DFT results

gold (Fm-3m), Hᵢ diffusion, path: the lowest for long-range travel
functional: RPBE
remark: the same calculation in PBEsol missed its lab check
lowest principal value of the saddle's elastic dipole less the ground state's orientation average (positive if it expands the crystal): -0.6 eV
middle principal value of the saddle's elastic dipole less the ground state's orientation average (positive if it expands the crystal): -0.3 eV
highest principal value of the saddle's elastic dipole less the ground state's orientation average (positive if it expands the crystal): -0.1 eV

wurtzite GaN with Sc on 25% of the cation sites, with the dopants confined to every second basal plane, stress-free, Ga36Sc12N48 cell, single domain
functional: DFT-HSE06
remark: not checked against measurements
piezoelectric constant e33: 1.15 C/m²
piezoelectric constant e31: -0.41 C/m²
piezoelectric constant e15: -0.29 C/m²
piezoelectric constant e31,f of a clamped film: -0.86 C/m²

O dangling bond (backed by two Hf) near the interface of amorphous HfO₂ on monolayer WSe₂, 1.5 Å into the amorphous HfO2 from interface 1, Fermi level at the VBM of monolayer WSe2, against H2 molecules
functional: r2SCAN+rVV10
remark: one site in one model; not checked against measurements
formation energy from the H-passivated site (charge -1): 1.33 eV

Al₀.₆₇Sc₀.₃₃N (wurtzite), B content 8.33% of cation sites, (0001) growth plane, -2% biaxial strain, disorder represented by a single quasi-random Al₂₈Sc₁₆B₄N₄₈ supercell
functional: r2SCAN+rVV10
remark: not checked against measurements
longitudinal sound speed along c at open circuit: 8.54 km/s